Computed values

With PET-MAD-S 1.6+D3(BJ) (machine-learned potential), we obtain for rhombohedral Sc3Ga3WO12 [No. 146] a Voigt–Reuss–Hill shear modulus of 74.85 GPa, an isotropic Young's modulus in the Voigt–Reuss–Hill (VRH) scheme of 195.0 GPa, an elastic stiffness c11 of 235.4 GPa, an elastic stiffness c12 of 97.16 GPa, an elastic stiffness c13 of 127.5 GPa and an elastic stiffness c33 of 340.2 GPa.

Calculations on hexagonal AlB5As6 [No. 187] with PBE+D3(BJ) (remark: doubtful) yield a Voigt–Reuss–Hill shear modulus of 36.09 GPa, an isotropic Young's modulus in the Voigt–Reuss–Hill (VRH) scheme of 89.52 GPa, an elastic stiffness c11 of 286.6 GPa, an elastic stiffness c12 of 108.1 GPa, an elastic stiffness c13 of -0.93 GPa and an elastic stiffness c33 of 28.16 GPa.